First-principles data

With DFT-r2SCAN, we obtain for Sc2MgGaN [P4/mmm] a bare intraband plasma frequency ħω_p of 1.28 eV, a lowest plasmon energy of 13.84 eV, an αs (opaque sample) of 54 %, a light transmittance τv of a 10 nm layer of 27 %, a width of the energy range where the principal components of Re ε differ in sign of 0.00 eV and an average interband dielectric loss factor ε″ over the 800–2500 nm band of 20.

Calculations on Fr4Np3Si4O17 [C2/m] with r2SCAN+U yield a neptunium 6d occupation number per atom of 1.5, an occupied Np 6d band centre relative to the VBM of -4.15 eV, a neptunium 5f occupation number per atom of 3.6, an occupied Np 5f band centre relative to the VBM of -1.57 eV, a silicon 3p occupation number per atom of 0.9 and an occupied Si 3p band centre relative to the VBM of -5.03 eV.

With DFT-r2SCAN, we obtain for Sc2TiNbGe2 [P-4m2] (remark: metallic, and in good metals electrons carry most of the heat) a Wiedemann–Franz electronic thermal conductivity at 300 K of 12 W/(m·K), a Pugh ratio (K/G) of 2.09, a longitudinal sound velocity of 5.76 km/s, a shear wave velocity of 3.11 km/s, an average sound speed v_avg of 3.48 km/s, a Debye temperature θD of 390 K and a minimal lattice thermal conductivity (k_min) of 0.95 W/(m·K).

Calculations on TiCoRhAl [F-43m] with DFT-r2SCAN yield a N(EF) of 0.32 per eV per atom.

With DFT-r2SCAN, we obtain for YbY2RhPd2Pb3 [Amm2] an average QTAIM atomic volume of Yb of 16.4 Å3, an average QTAIM atomic volume of Y of 15.9 Å3, an average QTAIM atomic volume of Rh of 20.8 Å3, an average QTAIM atomic volume of Pd of 25.8 Å3 and an average QTAIM atomic volume of Pb of 26.7 Å3.

Calculations on La2RhTl8 [P4/mmm] with DFT-r2SCAN yield a mean net atomic charge of La from Bader analysis of 1.38 e, a mean net atomic charge of Rh from Bader analysis of -0.51 e and a mean net atomic charge of Tl from Bader analysis of -0.28 e.

Calculations on Ca8InSn2 [C2/m] with DFT-r2SCAN yield a spin contribution to the total magnetic moment with SOC of 1.65 μB per formula unit.

With DFT-r2SCAN, we obtain for Na3In3OsO8 [R-3m] a minimum Os–O interatomic distance of 2.03 Å, a minimum In–O interatomic distance of 2.20 Å and a minimum Na–O interatomic distance of 2.42 Å.